DFT results

According to r2SCAN+U, the (101) surface of Na2FeAlO4 (space group Pc) (remark: may be polar) has a surface energy of 1.26 J/m2.
According to r2SCAN, a (110)-oriented Y₃BO₆ surface (space group Cmc2₁) has a surface energy of 1.42 J/m2.
According to r2SCAN+U+rVV10, a (101)-oriented AlNi₂NaO₆ surface (space group Pnma) (no spin) (remark: may be polar) has a surface energy of 1.58 J/m2.
According to r2SCAN, a (001)-oriented AlTcTi₂ surface (space group P4/mmm) has a surface energy of 1.90 J/m2.
At the r2SCAN+rVV10 level, the (001) surface of GaB4As5 (space group C2) shows a surface energy of 1.27 J/m2.
At the r2SCAN level, the (010) surface of Sc2W5B7 (space group Cmcm) shows a surface energy of 3.03 J/m2.
At the r2SCAN+rVV10 level, a (102)-oriented SnGe₉ surface (space group P2/c) shows a surface energy of 1.15 J/m2.
At the r2SCAN level, a (101̄)-oriented Mg₁₁TlSe₈S₄ surface (space group P1) (remark: may be polar) shows a surface energy of 0.61 J/m2.